DFT results

Task: estimate the MS0 result for Y4InSe3 [#139].
Answer: density of states within about 0.4 eV of the Fermi level 0.278 states/eV per atom